Task: estimate the ωB97M-V//PBE0-D3(BJ) result for gaseous RuHF5 (remark: a species has a lower, rearranged form).
Answer: spin multiplicity of the ground state 3

Q: What does RPBE + a wind-force scattering model give for the vacancy-mediated Al self-diffusion jump in cubic rhodium aluminide [Pm-3m] (jump distance 2.98 Å, fractional displacement (1, 0, 0)) (remark: the same calculation in r2SCAN missed its lab check; the calculated sign isn't robust; its sign is often wrong in transition metals)?
A: The electron-wind coefficient K = Z*_wind ρ for current along the jump (negative for a push along the electron flow) is -4 μΩ·cm.

Q: What does PBEsol on r²SCAN+rVV10 geometries give for an isolated slab with 6 metal-atom layers built from bulk ferroelectric Pca21 HfO2 in the (100) orientation (polar c axis, 1×2 surface cell (51 Å²), unpassivated, 2 Y_Hf + 1 V_O per cell, Y in the subsurface (second) cation layer) (remark: the same calculation in r2SCAN+rVV10 missed its lab check; the doped film is only metastable with the dopants in the middle)?
A: The yttrium segregation energy with respect to the slab center (negative values favor segregation) is -0.185 eV per Y.

Task: estimate the PBEsol on HSE06 geometries result for a F interstitial defect in monoclinic IGZO [P2/m] (Ga/Zn order: rows, defect charge: 0, electron spin S: 1/2, approx. point group: Cs).
Answer: net spin magnetization summed over all F sites 0.04 electrons, net spin magnetization summed over all Ga sites -0.01 electrons, net spin magnetization summed over all In sites 0.00 electrons, net spin magnetization summed over all O sites 0.94 electrons and net spin magnetization summed over all Zn sites 0.03 electrons